Calculated properties

ordered GaTe<sub>0.5</sub>Se<sub>0.5</sub> in P3m1
functional: PBE+D3(BJ)
electron effective mass: 0.09 electron masses

Si3GeC4 in P-43m
functional: LDA
volume: 10.5 Å³ per atom

Al4P3As in P-4m2, Se substituting for P (site 2 of 2), under +1.5% of biaxial strain in the (001) plane, 1 in 12
functional: PBE+D3(BJ)
remark: doubtful: it includes the strain energy of another functional's geometry
substitution energy: 0.45 eV

CaMgRb<sub>2</sub>F<sub>6</sub> in Fm-3m
functional: PBE
bulk modulus: 55 GPa

WMo3Te7S in Pm
functional: MACE-MPA-0 (machine-learned potential)
remark: doubtful: it includes the strain energy of another functional's geometry
energy of mixing from WMo3Te8 and WMo3S8 in the Pm structure: 25.82 meV/atom

CrPd<sub>3</sub>Co<sub>2</sub>O<sub>6</sub> in C2/m, (010) facet, 12.8-Å-thick slab
functional: LDA
work function: 4.77 eV

NiAl<sub>5</sub> in P2/m
functional: PBEsol
density of states within about 0.2 eV of the Fermi level: 0.377 states/eV per atom

YBiTe3 in R3m, sheet, 1 layer
functional: SevenNet-0+D3(BJ) (machine-learned potential)
cleavage energy: 0.39 J/m²